Simulation summary

CaIr2GaSi (space group P4/nmm); r²SCAN; formation energy from the elements: -0.90 eV atom⁻¹
monoclinic potassium hexachloroniobate(V) (space group C2/c, #15); r²SCAN+rVV10; formation energy from the elements: -1.80 eV atom⁻¹
Ag2GeTeSe2 (space group Imm2); r²SCAN; formation energy from the elements: -0.19 eV atom⁻¹
trigonal Ca2In2S5 (space group P-3m1, #164); optB86b-vdW; formation energy from the elements: -1.33 eV atom⁻¹
V-phase Nb4Ni4Si7; r²SCAN; formation energy from the elements: -0.65 eV atom⁻¹
triclinic CaZrGeO5 (space group P-1, #2); r²SCAN; formation energy from the elements: -2.98 eV atom⁻¹
hexagonal Sc2SbTe (space group P63/mmc, #194); r²SCAN+rVV10; formation energy from the elements: -1.25 eV atom⁻¹
rhombohedral Sb4Te3 (space group R-3m, #166); optB86b-vdW; formation energy from the elements: -0.08 eV atom⁻¹
orthorhombic Hf3TaN2 (space group Cmcm, #63); r²SCAN; formation energy from the elements: -1.24 eV atom⁻¹
orthorhombic ZrNbO4F (space group P2221, #17); r²SCAN; formation energy from the elements: -3.34 eV atom⁻¹
orthorhombic Y3Cu6Sn5 (space group Immm, #71); r²SCAN; formation energy from the elements: -0.43 eV atom⁻¹
Au2GeO3 (space group Cmc21); r²SCAN; formation energy from the elements: -0.69 eV atom⁻¹
MgAg6Sn (space group Pmm2); r²SCAN; formation energy from the elements: -0.04 eV atom⁻¹
2H-aluminum nitride; r²SCAN; formation energy from the elements: -1.64 eV atom⁻¹; vs experiment: formation enthalpy -318 kJ/mol (hexagonal, 298 K)
orthorhombic Hf2ZrN4 (space group Pnma, #62); r²SCAN; formation energy from the elements: -1.84 eV atom⁻¹
tetragonal zirconia (space group P42/nmc, #137); PBE0; formation energy from the elements: -3.58 eV atom⁻¹; vs experiment: ZrO2 (phase not stated): formation enthalpy -1080 kJ/mol (298 K)
tetragonal La3SnO2 (space group I4/mmm, #139); r²SCAN; formation energy from the elements: -2.40 eV atom⁻¹
rhombohedral Y6UO12 (space group R-3, #148); r²SCAN; formation energy from the elements: -3.83 eV atom⁻¹
orthorhombic Ca3CdO4 (space group Cmmm, #65); r²SCAN+rVV10; formation energy from the elements: -2.80 eV atom⁻¹
3R-CuRhO2; r²SCAN+U+rVV10; formation energy from the elements: -0.86 eV atom⁻¹
CuMg2InSe4 (space group Pmn21), no spin; r²SCAN+rVV10; formation energy from the elements: -0.97 eV atom⁻¹
hexagonal LuHgIn (space group P-62m, #189); r²SCAN; formation energy from the elements: -0.42 eV atom⁻¹
tetragonal ZrNi4As2 (space group P42/mnm, #136); r²SCAN; formation energy from the elements: -0.57 eV atom⁻¹
orthorhombic Zr3Ni4As4 (space group Immm, #71); r²SCAN; formation energy from the elements: -0.83 eV atom⁻¹
trigonal BaPt2O6 (space group P-31m, #162); r²SCAN; formation energy from the elements: -1.15 eV atom⁻¹
HfZrTc2 (space group Fm-3m); r²SCAN; formation energy from the elements: -0.45 eV atom⁻¹
orthorhombic SmCoGa2 (space group Cmmm, #65); r²SCAN; formation energy from the elements: -0.54 eV atom⁻¹
orthorhombic Sc5Si2Te2 (space group Cmce, #64); r²SCAN; formation energy from the elements: -1.06 eV atom⁻¹
Hf3SnO (space group Cmcm); r²SCAN; formation energy from the elements: -1.23 eV atom⁻¹
hexagonal Ba2Mn2Bi2O (space group P63/mmc, #194); r²SCAN+rVV10; formation energy from the elements: -1.27 eV atom⁻¹
cubic Ba2ScIrO6 (space group Fm-3m, #225); r²SCAN; formation energy from the elements: -2.65 eV atom⁻¹
La2GaN3 (space group C2/c); r²SCAN; formation energy from the elements: -1.26 eV atom⁻¹